Simulation summary

| Crystal | Symmetry | System | Functional | Remark | Result | experiment |
|---|---|---|---|---|---|---|
| OsSn | #198 | temperature: 300 | Boltzmann equation in the hybrid HSE06 | - | average lattice thermal conductivity at 300 K from the Boltzmann transport equation (HSE06) 5.70 W/m·K; lowest directional lattice thermal conductivity at 300 K from the Boltzmann transport equation with HSE06 5.70 W/m·K; highest-to-lowest directional ratio of lattice thermal conductivity κl at 300 K obtained by solving the BTE with HSE06 1.00; HSE06-BTE average phonon linewidth normalized by frequency at 300 K 0.88 %; fractional contribution of the wave-like channel to κph at T = 300 K (BTE, HSE06 force constants) 1.83 % | - |
| YPtSb | F-43m | temperature: 300 | Boltzmann equation in the hybrid HSE06 | - | average lattice thermal conductivity at 300 K from the Boltzmann transport equation (HSE06) 5.11 W/m·K; lowest directional lattice thermal conductivity at 300 K from the Boltzmann transport equation with HSE06 5.11 W/m·K; highest-to-lowest directional ratio of lattice thermal conductivity κl at 300 K obtained by solving the BTE with HSE06 1.00; HSE06-BTE average phonon linewidth normalized by frequency at 300 K 0.97 %; fractional contribution of the wave-like channel to κph at T = 300 K (BTE, HSE06 force constants) 0.90 % | - |
| Na5TaO5 | C2/c | temperature: 300 | Boltzmann equation in the hybrid HSE06 | - | average lattice thermal conductivity at 300 K from the Boltzmann transport equation (HSE06) 2.77 W/m·K; lowest directional lattice thermal conductivity at 300 K from the Boltzmann transport equation with HSE06 2.27 W/m·K; highest-to-lowest directional ratio of lattice thermal conductivity κl at 300 K obtained by solving the BTE with HSE06 1.50; HSE06-BTE average phonon linewidth normalized by frequency at 300 K 3.59 %; fractional contribution of the wave-like channel to κph at T = 300 K (BTE, HSE06 force constants) 16.55 % | - |
| Ga2SnTe | #122 | temperature: 300 | Boltzmann equation in the hybrid HSE06 | - | average lattice thermal conductivity at 300 K from the Boltzmann transport equation (HSE06) 8.37 W/m·K; lowest directional lattice thermal conductivity at 300 K from the Boltzmann transport equation with HSE06 7.67 W/m·K; highest-to-lowest directional ratio of lattice thermal conductivity κl at 300 K obtained by solving the BTE with HSE06 1.14; HSE06-BTE average phonon linewidth normalized by frequency at 300 K 1.23 %; fractional contribution of the wave-like channel to κph at T = 300 K (BTE, HSE06 force constants) 1.53 % | - |
| Ag2InGaS4 | I-4 | temperature: 300 | Boltzmann equation in the hybrid HSE06 | - | average lattice thermal conductivity at 300 K from the Boltzmann transport equation (HSE06) 1.35 W/m·K; lowest directional lattice thermal conductivity at 300 K from the Boltzmann transport equation with HSE06 1.28 W/m·K; highest-to-lowest directional ratio of lattice thermal conductivity κl at 300 K obtained by solving the BTE with HSE06 1.08; HSE06-BTE average phonon linewidth normalized by frequency at 300 K 3.31 % | - |
| LaRhO3 | #62 | temperature: 300 | Boltzmann equation in the hybrid HSE06 | - | average lattice thermal conductivity at 300 K from the Boltzmann transport equation (HSE06) 6.26 W/m·K; lowest directional lattice thermal conductivity at 300 K from the Boltzmann transport equation with HSE06 5.80 W/m·K; highest-to-lowest directional ratio of lattice thermal conductivity κl at 300 K obtained by solving the BTE with HSE06 1.17; HSE06-BTE average phonon linewidth normalized by frequency at 300 K 2.19 %; fractional contribution of the wave-like channel to κph at T = 300 K (BTE, HSE06 force constants) 6.25 % | thermal conductivity 1.5 W/(m K) (GdFeO3 type, polycrystal, 300 K) |
| Ba2Hf7O16 | #148 | temperature: 300 | Boltzmann equation in the hybrid HSE06 | - | average lattice thermal conductivity at 300 K from the Boltzmann transport equation (HSE06) 4.62 W/m·K; lowest directional lattice thermal conductivity at 300 K from the Boltzmann transport equation with HSE06 3.99 W/m·K; highest-to-lowest directional ratio of lattice thermal conductivity κl at 300 K obtained by solving the BTE with HSE06 1.48; HSE06-BTE average phonon linewidth normalized by frequency at 300 K 2.74 %; fractional contribution of the wave-like channel to κph at T = 300 K (BTE, HSE06 force constants) 14.29 % | - |
| Mn2VO5 | #12 | temperature: 300 | Boltzmann equation in the hybrid HSE06 | without scattering by spins | average lattice thermal conductivity at 300 K from the Boltzmann transport equation (HSE06) 2.21 W/m·K; lowest principal lattice thermal conductivity κ_lat at T = 300 K with the HSE06 hybrid functional 1.40 W/m·K; maximum-to-minimum directional phonon thermal conductivity ratio at 300 K from HSE06 1.93 | - |
| MnTaO4 | #2 | temperature: 300 | Boltzmann equation in the hybrid HSE06 | without scattering by spins | average lattice thermal conductivity at 300 K from the Boltzmann transport equation (HSE06) 7.83 W/m·K; lowest directional lattice thermal conductivity at 300 K from the Boltzmann transport equation with HSE06 4.56 W/m·K; highest-to-lowest directional ratio of lattice thermal conductivity κl at 300 K obtained by solving the BTE with HSE06 2.31 | - |
| Ca2V3O8 | #12 | temperature: 300 | Boltzmann equation in the hybrid HSE06 | without scattering by spins, k-mesh untested | average lattice thermal conductivity at 300 K from the Boltzmann transport equation (HSE06) 5.13 W/m·K; lowest directional lattice thermal conductivity at 300 K from the Boltzmann transport equation with HSE06 4.73 W/m·K; highest-to-lowest directional ratio of lattice thermal conductivity κl at 300 K obtained by solving the BTE with HSE06 1.21 | - |
| ScSe2 | #12 | temperature: 300 | Boltzmann equation in the hybrid HSE06 | - | average lattice thermal conductivity at 300 K from the Boltzmann transport equation (HSE06) 5.91 W/m·K; lowest directional lattice thermal conductivity at 300 K from the Boltzmann transport equation with HSE06 2.68 W/m·K; highest-to-lowest directional ratio of lattice thermal conductivity κl at 300 K obtained by solving the BTE with HSE06 3.04; HSE06-BTE average phonon linewidth normalized by frequency at 300 K 1.54 %; fractional contribution of the wave-like channel to κph at T = 300 K (BTE, HSE06 force constants) 2.10 % | - |
| ZrSi2O6 | #15 | temperature: 300 | Boltzmann equation in the hybrid HSE06 | - | average lattice thermal conductivity at 300 K from the Boltzmann transport equation (HSE06) 3.31 W/m·K; lowest directional lattice thermal conductivity at 300 K from the Boltzmann transport equation with HSE06 2.47 W/m·K; highest-to-lowest directional ratio of lattice thermal conductivity κl at 300 K obtained by solving the BTE with HSE06 1.70; HSE06-BTE average phonon linewidth normalized by frequency at 300 K 2.36 %; fractional contribution of the wave-like channel to κph at T = 300 K (BTE, HSE06 force constants) 15.41 % | - |
| β-Al2TiO5 | #63 | temperature: 300 | Boltzmann equation in the hybrid HSE06 | - | average lattice thermal conductivity at 300 K from the Boltzmann transport equation (HSE06) 11.43 W/m·K; lowest directional lattice thermal conductivity at 300 K from the Boltzmann transport equation with HSE06 10.35 W/m·K; HSE06-BTE average phonon linewidth normalized by frequency at 300 K 2.80 %; fractional contribution of the wave-like channel to κph at T = 300 K (BTE, HSE06 force constants) 8.00 % | thermal conductivity 2 W/(m K) (orthorhombic, ceramic, 293 K) |
| CaV4O6 | #15 | temperature: 300 | Boltzmann equation in the hybrid HSE06 | without scattering by spins | average lattice thermal conductivity at 300 K from the Boltzmann transport equation (HSE06) 9.27 W/m·K; lowest directional lattice thermal conductivity at 300 K from the Boltzmann transport equation with HSE06 6.21 W/m·K; highest-to-lowest directional ratio of lattice thermal conductivity κl at 300 K obtained by solving the BTE with HSE06 2.33 | - |
| LaCuOTe | #129 | temperature: 300 | Boltzmann equation in the hybrid HSE06 | - | average lattice thermal conductivity at 300 K from the Boltzmann transport equation (HSE06) 1.50 W/m·K; HSE06-BTE average phonon linewidth normalized by frequency at 300 K 6.45 %; fractional contribution of the wave-like channel to κph at T = 300 K (BTE, HSE06 force constants) 8.80 % | - |
| Mg6TiO8 | #225 | temperature: 300 | Boltzmann equation in the hybrid HSE06 | - | average lattice thermal conductivity at 300 K from the Boltzmann transport equation (HSE06) 11.57 W/m·K; lowest directional lattice thermal conductivity at 300 K from the Boltzmann transport equation with HSE06 11.57 W/m·K; highest-to-lowest directional ratio of lattice thermal conductivity κl at 300 K obtained by solving the BTE with HSE06 1.00; HSE06-BTE average phonon linewidth normalized by frequency at 300 K 1.60 %; fractional contribution of the wave-like channel to κph at T = 300 K (BTE, HSE06 force constants) 6.68 % | - |